Calculated properties

## SrScP (No. 129), (1 0 0)-oriented surface, 22.9 Å film
HSE06 results
density of states N(E) averaged over approximately EF ± 0.2 eV: 0.545 states/eV per atom

## Ca2Pt2In (No. 15)
optB88-vdW results
density of states N(E) averaged over approximately EF ± 0.2 eV: 0.377 states/eV per atom

## Ti2VSi2Ge (No. 65)
vdW-DF2 results
density of states N(E) averaged over approximately EF ± 0.2 eV: 0.637 states/eV per atom

## BaMg2AgSi (I4mm), (100) surface, 6.8 Å film
HSEsol results
density of states N(E) averaged over approximately EF ± 0.2 eV: 0.516 states/eV per atom

## TiIr3 (No. 194), (10-11)-oriented surface, 9.6 Å film
SG4 results
density of states N(E) averaged over approximately EF ± 0.2 eV: 0.818 states/eV per atom

## ScAg2Zn (No. 99), (1 1 0)-oriented surface, 4.7 Å film
PBEsol results
density of states N(E) averaged over approximately EF ± 0.2 eV: 0.857 states/eV per atom

## ZrCuGe (No. 62), (0 0 1)-oriented surface, 14.6 Å film
r2SCAN results
density of states N(E) averaged over approximately EF ± 0.2 eV: 0.560 states/eV per atom

## Ti3RhPt2 (No. 123), (1 1 0)-oriented surface, 8.0 Å film
r2SCAN+SOC results
density of states N(E) averaged over approximately EF ± 0.2 eV: 1.116 states/eV per atom

## ZnGa4Al5 (No. 10), (1 1 0)-oriented surface, 6.1 Å film
PBEsol results
remark: doubtful
density of states N(E) averaged over approximately EF ± 0.2 eV: 0.413 states/eV per atom

## Cs2AuCdO (P21/m)
MVS results
density of states N(E) averaged over approximately EF ± 0.2 eV: 0.190 states/eV per atom

## Zr5NO2, thin film exposing the (110) face, about 10 Å thick (on the ordered crystal's own axes), with Se for the outermost O
PBEsol results
density of states N(E) averaged over approximately EF ± 0.2 eV: 0.733 states/eV per atom

## Pt4Sn (No. 87), (1 0 1)-oriented surface, 10.2 Å film
PBEsol results
density of states N(E) averaged over approximately EF ± 0.2 eV: 0.903 states/eV per atom

## Zr8C3N2 (No. 12), (1 1 0)-oriented surface, 5.6 Å film
r2SCAN results
density of states N(E) averaged over approximately EF ± 0.2 eV: 0.882 states/eV per atom

## Au3Sn2 (No. 43)
OFR2 results
density of states N(E) averaged over approximately EF ± 0.2 eV: 0.296 states/eV per atom

## ScTiNi (No. 62), (0 0 1)-oriented surface, 11.0 Å film
HISS results
density of states N(E) averaged over approximately EF ± 0.2 eV: 0.535 states/eV per atom

## Y2Pd2Cu3 (No. 12), (1 0 0)-oriented surface, 4.4 Å film
SG4 results
density of states N(E) averaged over approximately EF ± 0.2 eV: 0.458 states/eV per atom

## Pd2P (No. 225), (1 1 1)-oriented surface, 19.6 Å film
r2SCAN+D3(BJ)-ATM results
density of states N(E) averaged over approximately EF ± 0.2 eV: 0.609 states/eV per atom

## Hf2Co6B (No. 225), (1 1 1)-oriented surface, 4.3 Å film
r2SCAN results
density of states N(E) averaged over approximately EF ± 0.2 eV: 0.801 states/eV per atom
spin polarisation of the electronic states near the Fermi level: -61.47 %
largest atomic spin magnetic moment: 1.189 μ_B

## SrRhCoSi2 (No. 119), (1 0 0)-oriented surface, 4.0 Å film
LDA (VWN) results
density of states N(E) averaged over approximately EF ± 0.2 eV: 0.772 states/eV per atom

## PdAl4Si (I41/amd), (110) surface, 4.2 Å film
r2SCAN results
density of states N(E) averaged over approximately EF ± 0.2 eV: 0.391 states/eV per atom

## Pd6CuGa5 (No. 10), (0 0 1)-oriented surface, 6.1 Å film
r2SCAN results
density of states N(E) averaged over approximately EF ± 0.2 eV: 0.451 states/eV per atom

## MgScGa (No. 189), (10-10)-oriented surface, 18.1 Å film
r2SCAN results
density of states N(E) averaged over approximately EF ± 0.2 eV: 0.491 states/eV per atom

## SrNi2Si (No. 59)
HSE12s results
density of states N(E) averaged over approximately EF ± 0.2 eV: 0.268 states/eV per atom

## Sr2IrGe (Amm2), (010) surface, 11.8 Å film
HSE06 results
density of states N(E) averaged over approximately EF ± 0.2 eV: 0.483 states/eV per atom